We ran PBEsol on Fe₆CoPt (P4/mmm) ((100) biaxial strain, ε = +0.8%) and found that its total magnetic moment per atom is 2.27 μB per atom. When Ga5AlN6 (R3) is calculated with HSE06@PBE, the computed bandgap is 3.56 eV.